Simulation summary

an extra Mo atom in amorphous SiOₓ with x = 1.75, charge +1, Fermi level at mid-gap, mean over cells' lowest sites
functional: DFT-r2SCAN
remark: not checked against measurements; the glass is a bond-switching model
solution energy (against bulk Mo): 4.78 eV
solution energy (against a free Mo atom): -0.83 eV

atomic Cl adsorbed on Rh(211) precovered with 3.7 P per nm², 1.07 nm² cell
functional: rev-vdW-DF2
remark: this method missed its lab check on clean surfaces
adsorption energy (negative if bound): -3.60 eV
change in adsorption energy from the clean surface (positive if weaker): 0.28 eV

unimolecular dissociation pathway ZrCl₃(NiPr₂)⁻ → NiPr₂⁻ + ZrCl₃ in vacuum
functional: ωB97M-V//ωB97X-D3(BJ)
remark: not checked against measurements
dissociation energy at 0 K: 4.28 eV

interstitial H in amorphous In-W oxide (In:W = 5:1), mean over sites
functional: DD-PBE0 + transition-state theory with r2SCAN prefactors
remark: a learned potential made the glass; not checked against measurements; leaves out hops that are too fast for the theory, which lowers the mean
log10 of the lowest-barrier hop's rate per second (charge +1, the proton moves to another O, at 250 °C): 5.4
log10 of the lowest-barrier hop's rate per second (charge +1, the proton moves to another O, at 400 °C): 7.1

GaN(10-10) fully covered with Ga–NH₂ and N–H groups (one adsorbate per top-layer Ga or N), band of the Ga-N stretch of NH bonded to Ga and Si (mixed with the Si-N stretch of NH bonded to Ga and Si; one mode per cell) at the reacting site after the step N-H* + SiMe3(NMe2) → N-SiMe3* + HNMe2, 1.0 nm² per periodic cell
functional: rev-vdW-DF2
remark: the product may have lower forms
harmonic wavenumber: 481 cm-1

osmium monosilicide [Pm-3m], free-standing 0.44 nm thick (100) film, 3-layer slab, Si-terminated on both sides
functional: DFT-r2SCAN
remark: this method missed its lab check on elements' work functions
work function: 5.28 eV

T-phase (P42/nmc) Hf₀.₅Zr₀.₅O₂ (101) film with 5 layers of metal ions and vacuum on both sides, indexing cell: 3.6 × 3.6 × 5.2 Å, cation order: alternating Hf/Zr planes, H₂O coverage: 2 per 45 Å² cell on each face
functional: PBEsol on r2SCAN+rVV10 geometries
remark: the same calculation in r2SCAN+rVV10 missed its lab check; the bare film is only metastable; it may have no barrier to the lower form; only metastable
energy change from the bare film (per H2O taken up, negative if favorable): -1.322 eV

H₂* → 2 H* on Br-precovered Mo(321) (7.2 Br/nm²), slab cell with a surface area of 1.11 nm²
functional: rev-vdW-DF2
remark: not checked against measurements
reaction energy (each species adsorbed separately): -1.26 eV

Sn-substituted InN (P63mc, In-site dopant fraction 6.25%, dopant concentration 2.0×10²¹ cm⁻³), periodically doped with neutral impurities, r2SCAN cell parameters from before doping, excluding SOC
functional: LAK on r2SCAN geometries
remark: the same calculation in HSE06 missed its lab check
rise of the absorption edge (undoped host with as many electrons in rigid bands): 2.276 eV
optical effective mass (undoped host with as many electrons in rigid bands): 0.556 m_e
unscreened plasma energy (undoped host with as many electrons in rigid bands): 2.23 eV

otherwise hydrogen-covered silicon (001)-(2×1) surface, reaction P(SiH3)3(g) → P(SiH3)2* + SiH3* (dissociative adsorption) at neighbouring atoms of two dimers in one row (bare Si and bare Si), in-plane supercell area 2.36 nm²
functional: ωB97M-V//r2SCAN+rVV10
remark: not checked against measurements
adsorption energy before reaction (negative if bound): -1.83 eV
reaction energy (from the separated reactants to the product): -3.25 eV

decomposition of *HCOOH to *HCO and *OH on CO-modified Ir(111) (CO coverage 3.9 nm⁻²), slab cell with a surface area of 1.03 nm²
functional: r2SCAN+rVV10//rev-vdW-DF2
remark: the same calculation in rev-vdW-DF2 missed its lab check on clean surfaces' barriers; any barrier to entering the layer is left out
energy of the transition state relative to the gas-phase reactant: -0.55 eV

V2AlC [P63/mmc], N migration by the interstitial mechanism, in the fastest direction, within the (001) plane, under 1 bar of N2, as if the solution stayed dilute and no compound formed
functional: RPBE + harmonic transition-state theory on rescaled r2SCAN geometries and vibrations
remark: not checked against measurements; one saddle of the network is mostly a move of host atoms, with an assumed prefactor
log10 of the permeability in atoms/(m s) (100 °C): -4.2
log10 of the permeability in atoms/(m s) (400 °C): 5.6
log10 of the permeability in atoms/(m s) (800 °C): 10.2

GaAs(110) fully covered with Ga–OH and As–H groups (one adsorbate per top-layer Ga or As), band of the bend of OH bonded to Ga (5 modes per cell) at the reacting site before the step O-H* + MoO2Cl2 → O-MoO2Cl* + HCl, 1.4 nm² per periodic cell
functional: r2SCAN+rVV10
harmonic wavenumber (intensity-weighted mean): 854 cm-1
harmonic wavenumber with D in place of H: 612 cm-1

the aqueous cleavage of the Si-C bond of Si(OH)3-CH2F (a cluster model of a low-k film, as made or after a plasma) by HF2⁻, 3 further explicit waters, etchant at 1 mol/L, associative path
functional: ωB97M-V/SMD//B3LYP-D4
remark: this method missed its lab check; B3LYP-D4 and ωB97M-V disagree, so the saddle may be misplaced
Gibbs energy barrier at 25 °C (largest rise from the reactants or any minimum reached first): 127.9 kJ/mol
log10 of the Eyring rate per bond in s⁻¹ (25 °C, 1 mol/L of etchant): -9.6
log10 of the second-order Eyring rate constant per bond in L mol⁻¹ s⁻¹ (25 °C, dilute limit): -9.6

C vacancy with added H near the interface of SiO₂ on the polar faces of 4H-SiC, 3.8 Å into the 4H-SiC from its (0001) silicon-face interface with SiO₂ (interface 1)
functional: DFT-HSE06
remark: one site in one model; the passivant doesn't stay bonded at the defect; not checked against measurements
binding energy (positive if bound) relative to a free H atom (charge -1 before and after): 2.71 eV
binding energy (positive if bound) relative to a free H atom (Fermi level at the CBM of 4H-SiC): 2.21 eV

OH-terminated amorphous InGaZnO₄ (6.9 OH nm⁻²), loss peak (mostly the antisymmetric C-H stretch of CH3 bonded to N; the higher in wavenumber of 2 such) in the infrared difference spectrum (after less before, reacting groups only, field normal to the surface, 20 cm-1 line width) of the step O-H* + O-SiMe2(NMe2)* → (O)2SiMe2* + HNMe2 (earlier: SiMe2(NMe2)2 binds at O-H and loses NMe2 as HNMe2), 1.2 nm² per periodic cell
functional: r2SCAN+rVV10
remark: such values missed their lab check in r2SCAN+rVV10; one small patch, and a learned potential made the glass; the product may have lower forms
harmonic wavenumber: 3110 cm-1